| Formula | System | Theory | Remark | Result |
|---|---|---|---|---|
| initially bare monoclinic WO3(001), after replacing 1.8 O per nm² by 2 Br each | reaction O(surface) + 2 HBr(g) → 2 Br(surface) + H2O(g), 1.08 nm² cell | HSE06//r²SCAN+rVV10 | not checked against measurements | average reaction energy from zero to this coverage -0.18 eV; ΔE$_r$ averaged over the coverage interval starting at 0.9 nm⁻² and ending at this coverage -0.41 eV |
| Br/Al(100) with 0.8 Br atoms nm⁻² adsorbed on the originally clean surface | reaction 1/2 Br2(g) → Br(surface), 1.27 nm² slab cell | rev-vdW-DF2//r²SCAN+rVV10 | r2SCAN+rVV10 missed its lab check | average reaction energy from zero to this coverage -1.75 eV |
| Ge(110):H with one H on every top-layer Ge atom, after uptake of 0.7 HF per nm² | reaction HF(g) → HF(surface, split or whole), 1.36 nm² slab cell | RPBE//r²SCAN+rVV10 | r2SCAN+rVV10 missed its lab check on metals; a rebuilt layer, which a real surface needn't reach | average reaction energy from zero to this coverage 0.36 eV |
| reconstructed α-cristobalite SiO$_2$(101) with NH$_2$, after adsorbing 4.9 HCl per nm² | reaction HCl(g) → HCl(surface, split or whole), 1.63 nm² slab cell | HSE06//r²SCAN+rVV10 | not checked against measurements; the surface is metastable, as it has a lower form | average reaction energy from zero to this coverage -0.78 eV; ΔE$_r$ averaged over the coverage interval starting at 3.7 nm⁻² and ending at this coverage -0.69 eV |
| hydroxylated MgO(111), with 13.1 bridging OH per nm², after replacing 3.3 OH per nm² by F | reaction OH(surface) + HF(g) → F(surface) + H2O(g), 0.92 nm² cell | RPA@PBEsol//r²SCAN+rVV10 | not checked against measurements | average reaction energy from zero to this coverage -0.91 eV |
| rearranged form of bare β-Si3N4(0001), after adsorbing 12.0 H per nm² | reaction 1/2 H2(g) → H(surface), 1.50 nm² cell | HSE06//r²SCAN+rVV10 | not checked against measurements; a rebuilt layer, which a real surface needn't reach; its edge-sharing tetrahedra may be unusually reactive | average reaction energy from zero to this coverage -1.28 eV; ΔE$_r$ averaged over the coverage interval starting at 9.3 nm⁻² and ending at this coverage -1.33 eV |
| Cl/ZrN(100) with 19.1 Cl atoms nm⁻² adsorbed on the originally clean surface | reaction Cl(g) → Cl(surface), 0.84 nm² slab cell | rev-vdW-DF2//r²SCAN+rVV10 | not checked against measurements; a rebuilt layer, which a real surface needn't reach; its electronic state is in doubt; the slab may be too thin | average reaction energy from zero to this coverage -3.53 eV |
| initially bare Au(100), after adsorbing 11.9 I per nm² | reaction I(g) → I(surface), 1.34 nm² cell | r²SCAN+rVV10 | this method missed its lab check; a lower structure may exist; a rebuilt layer, which a real surface needn't reach | average reaction energy from zero to this coverage -1.91 eV |
| S/Rh(100) with 10.5 S atoms nm⁻² adsorbed on the originally clean surface | reaction 1/2 S2(g) → S(surface), 1.15 nm² slab cell | RPBE//r²SCAN+rVV10 | r2SCAN+rVV10 missed its lab check; a rebuilt layer, which a real surface needn't reach; r2SCAN+rVV10's magnetism here may be an artefact | average reaction energy from zero to this coverage -2.08 eV; ΔE$_r$ averaged over the coverage interval starting at 7.0 nm⁻² and ending at this coverage -0.41 eV |
| N/Nb(110) with 4.3 N atoms nm⁻² adsorbed on the originally clean surface | reaction N(g) → N(surface), 0.92 nm² slab cell | r²SCAN+rVV10 | this method missed its lab check | average reaction energy from zero to this coverage -7.87 eV |
| fluorinated monoclinic ZrO$_2$ (001) slab, 7.5 bridging F per nm², 0.9 O per nm² replaced by 2 F each | reaction O(surface) + 2 HF(g) → 2 F(surface) + H2O(g), 1.07 nm² slab cell | rev-vdW-DF2//r²SCAN+rVV10 | not checked against measurements; a rebuilt layer, which a real surface needn't reach | average reaction energy from zero to this coverage -1.63 eV |
| F/Ag(100) with 24.1 F atoms nm⁻² adsorbed on the originally clean surface | reaction HF(g) → F(surface) + 1/2 H2(g), 1.33 nm² slab cell | RPBE//r²SCAN+rVV10 | r2SCAN+rVV10 missed its lab check; a rebuilt layer, which a real surface needn't reach | average reaction energy from zero to this coverage 0.76 eV |